Simulation summary

amorphous HfO2 with 6.7 OH per nm², reaction O-H* + GaMe3 → O-GaMe2* + CH4 (GaMe3 = trimethylgallium) at a full inhibitor layer of (dimethylamino)trimethylsilane (bound by SiMe3(NMe2) + H* → SiC3H9* + C2H7N; 2.5 per nm²), less one molecule per cell,, 1.19 nm² cell, gas at 10 Pa; transition-state theory on optB88-vdW//r2SCAN+rVV10 (remark: not checked against measurements; one patch of a glass that a learned potential made; with estimated vibrations); Arrhenius activation energy of the reaction from the adsorbed state at 250 °C 0.37 eV; lg(k/s⁻¹) for the reaction starting from the adsorbed state, 250 °C 9.6; log10(k_−1/s⁻¹) for the reverse step at 250 °C -6.8; Ea for desorption of the gaseous product (Arrhenius, 250 °C) 0.20 eV; base-10 logarithm of the product desorption rate constant in s⁻¹ at 250 °C 10.7; log10 of the reaction probability per surface collision at 250 °C -0.1
amorphous SiO2 with 4.1 OH/nm², reaction O-H* + MoO2Cl2 → O-MoO2Cl* + HCl at a full inhibitor layer of phenol (bound by phenol + OH* → C6H5O* + H2O; 4.1 per nm²), less one molecule per cell,, supercell area 1.45 nm², p_gas = 10 Pa; transition-state theory on r2SCAN+rVV10 (remark: not checked against measurements; one patch of a glass that a learned potential made; the slab has a lower form; with estimated vibrations); Arrhenius activation energy of the reaction from the adsorbed state at 400 °C 1.41 eV; log₁₀ of the Arrhenius prefactor for the surface reaction starting from the adsorbed state, in s⁻¹, at 400 °C 11.7; lg(k/s⁻¹) for the reaction starting from the adsorbed state, 400 °C 1.1; log10(k_−1/s⁻¹) for the reverse step at 400 °C 11.7; log10 of the reaction probability per surface collision at 400 °C -12.0
bare TiN(100) surface, reaction [C9H15N2]* + Ru(tmm)(CO)3 → [C9H15N2]Ru(tmm)(CO)2* + CO (Ru(tmm)(CO)3 = tricarbonyl(trimethylenemethane)ruthenium) at a full inhibitor layer of 1,3-diisopropylimidazol-2-ylidene (bound by IiPr → C9H15N2* + ½ H2; 1.7 per nm²), less one molecule per cell,, supercell area 1.78 nm², p_gas = 10 Pa; transition-state theory on rev-vdW-DF2//r2SCAN+rVV10 (remark: not checked against measurements; a lower path may exist; an upper limit; from a constrained structure, not a true saddle; other bonds change too; the true top may be higher; with estimated vibrations); Arrhenius activation energy of the reaction from the adsorbed state at 250 °C 2.96 eV; lg(k/s⁻¹) for the reaction starting from the adsorbed state, 250 °C -15.5; log10 of the reaction probability per surface collision at 250 °C -25.6
clean Ru(0001), reaction HfI4 → HfI4* (between the inhibitors) at a full inhibitor layer of 3-hexyne (bound by hexyne → C6H9* + ½ H2; 3.2 per nm²), less one molecule per cell,, supercell area 1.57 nm², p_gas = 10 Pa; transition-state theory on r2SCAN+rVV10 (remark: not checked against measurements; from a constrained structure, not a true saddle; the inhibitors move aside, over an unknown barrier; the top may be a constrained point on the way into the layer; with estimated vibrations); Arrhenius activation energy of the reaction from the adsorbed state at 250 °C 0.33 eV; log₁₀ of the Arrhenius prefactor for the surface reaction starting from the adsorbed state, in s⁻¹, at 250 °C 12.7
bare W(110), reaction HfCl4 → HfCl3* + Cl* at a full inhibitor layer of butanethiol (bound by BuSH → C4H9S* + ½ H2; 6.1 per nm²), 1.48 nm² cell, gas at 10 Pa; transition-state theory on optB88-vdW//r2SCAN+rVV10 (remark: not checked against measurements; from a constrained structure, not a true saddle; the top may be a constrained point on the way into the layer; with estimated vibrations); Arrhenius activation energy of the reaction from the adsorbed state at 250 °C 4.03 eV; lg(k/s⁻¹) for the reaction starting from the adsorbed state, 250 °C -27.2; log10 of the reaction probability per surface collision at 250 °C -40.6
bare Cu(111), reaction Ru(EtCp)(dmpd) → C14H19Ru* + H* (by C-H scission; Ru(EtCp)(dmpd) = (2,4-dimethylpentadienyl)(ethylcyclopentadienyl)ruthenium) at a full inhibitor layer of butanethiol (bound by BuSH → C4H9S* + ½ H2; 6.1 per nm²), less one molecule per cell,, 1.48 nm² cell, gas at 10 Pa; transition-state theory on optB88-vdW//r2SCAN+rVV10 (remark: not checked against measurements; an unconfirmed saddle; with estimated vibrations); Arrhenius activation energy of the reaction from the adsorbed state at 250 °C 3.03 eV; lg(k/s⁻¹) for the reaction starting from the adsorbed state, 250 °C -15.1; log10 of the reaction probability per surface collision at 250 °C -27.0
amorphous Si3N4 with surface densities of 4.3 NH2 and 4.3 NH per nm², reaction N-H* + Mn(EtCp)2 → N-Mn(EtCp)* + EtCpH (Mn(EtCp)2 = bis(ethylcyclopentadienyl)manganese), supercell area 1.16 nm², p_gas = 10 Pa; transition-state theory on r2SCAN+rVV10 (remark: this method missed its lab check on sticking probabilities; crowded by its periodic images; includes a change of spin, on which the methods differ by about 1 eV; its edge-sharing tetrahedra may be unusually reactive; one patch of a glass that a learned potential made; the slab has a lower form); Arrhenius activation energy of the reaction from the adsorbed state at 250 °C 0.73 eV
amorphous MoO3 with 4.1 OH per nm² (a model of molybdenum's native oxide), reaction O-H* + Ru(tmm)(CO)3 → O-Ru(CO)3(tmm·H)* (Ru(tmm)(CO)3 = tricarbonyl(trimethylenemethane)ruthenium) at a full inhibitor layer of ethanol (bound by EtOH + OH* → C2H5O* + H2O; 3.4 per nm²), less one molecule per cell,, 1.46 nm² cell, gas at 10 Pa; transition-state theory on HSE06-D3(BJ)//r2SCAN+rVV10 (remark: not checked against measurements; a higher saddle may lie on the way; a structure isn't fully relaxed; from a constrained structure, not a true saddle; one patch of a glass that a learned potential made; with estimated vibrations); Arrhenius activation energy of the reaction from the adsorbed state at 250 °C 0.98 eV; lg(k/s⁻¹) for the reaction starting from the adsorbed state, 250 °C 3.7; log10(k_−1/s⁻¹) for the reverse step at 250 °C 1.5; log10 of the gross forward rate per site in s⁻¹ at 250 °C, not corrected for the reverse reaction -3.2